[rev-vdW-DF2] CHCHCH adsorbed on the Al-terminated Ni2Al3(10-11) surface: shortest C-Al distance (adsorbate C, surface Al) = 2.02 Å, d(C–H) in the adsorbate = 1.10 Å, d_C–C of the adsorbed species = 1.41 Å
[rev-vdW-DF2] CCHCC adsorbed on the mixed aluminum/iridium-terminated (110) face of IrAl already carrying 15.6 aluminum adatoms per square nanometer, A = 1.02 nm² (remark: an adsorbed state may be short-lived): shortest C-Al distance (adsorbate C, surface Al) = 2.05 Å, longest C-C bond length in the adsorbate = 1.52 Å, d(C–H) in the adsorbate = 1.09 Å